Calculated properties

formula & symmetry & system & functional & remark & result \\
\hline
Pb$_{15}$TiO$_{17}$ & Pmm2, orthorhombic & - & r2SCAN+rVV10 & - & vibrational free energy F$_{vib}$ at T = 298 K -8 meV/atom \\
ScN(001) (rock salt structure)/Au(111) interface & - & - & r2SCAN+rVV10 & this method failed its lab check & contact angle θ 83 deg \\
CaTiIrO$_6$ & P$\bar{3}$1c, trigonal & - & r2SCAN & - & principal component of the electric field gradient at the iridium site 2.50 ×10²¹ V/m²; iridium electric field gradient (EFG) asymmetry parameter 0.18; absolute value of the nuclear quadrupole coupling constant of iridium 49.3 MHz; highest Ir NQR frequency 24.8 MHz \\
Mo$_4$Rh$_3$Ir$_2$ & C2/m, monoclinic & - & r2SCAN & - & principal component of the electric field gradient at the iridium site 2.72 ×10²¹ V/m²; iridium electric field gradient (EFG) asymmetry parameter 0.71; absolute value of the nuclear quadrupole coupling constant of iridium 53.6 MHz; highest Ir NQR frequency 28.9 MHz \\
ordered Mg$_{0.2}$Zn$_{0.8}$Te & P3m1, trigonal & hole carriers & HSE06 + SOC & - & maximum S²σ/τ at 300 K 3.2 ×10¹⁰ W/(m K² s); maximum S²σ/τ at 600 K 9.2 ×10¹⁰ W/(m K² s) \\
CuAu-ordered Ga$_{0.5}$Al$_{0.5}$N & P$\bar{4}$m2, tetragonal & - & r2SCAN & - & one-dimensional r.m.s. amplitude of vibration of gallium atoms at 298 K 0.056 Å; one-dimensional r.m.s. amplitude of vibration of aluminum atoms at 298 K 0.056 Å; one-dimensional r.m.s. amplitude of vibration of nitrogen atoms at 298 K 0.060 Å \\
CuAuGa$_2$S$_4$ & I$\bar{4}$, tetragonal & - & r2SCAN & - & absolute value of the nuclear quadrupole coupling constant of gold 45.0 MHz; highest Au NQR frequency 22.5 MHz \\
Sr$_8$PtAg$_2$ & C2/m, monoclinic & - & r2SCAN & - & principal component of the electric field gradient at the platinum site -6.18 ×10²¹ V/m²; platinum electric field gradient (EFG) asymmetry parameter 0.68 \\
CsAuCl$_2$ & R$\bar{3}$m, rhombohedral & - & r2SCAN+rVV10 & - & principal component of the electric field gradient at the gold site -41.2 ×10²¹ V/m²; gold electric field gradient (EFG) asymmetry parameter 0.00 \\
Ge$_6$Te$_{60}$Se$_{34}$ glass & - & - & r2SCAN with HSE06's shift & - & computed Tauc band gap 0.823 eV; n(1550 nm) 3.812 \\
HfMnAu6 & C2/m & - & r2SCAN + SOC & - & magnetocrystalline anisotropy K 0.16 MJ/m³; magneto-crystalline anisotropy energy E$_{MCA}$ 0.14 meV per magnetic atom; magnetocrystalline anisotropy field μ₀H_A 1.1 T \\
InGaN$_2$(010) [Pmc2$_1$] [wurtzite (10-10)]/Ba$_3$P$_4$(110) [Fdd2] & - & - & r2SCAN+rVV10 & - & interfacial dipole shift 2.02 eV \\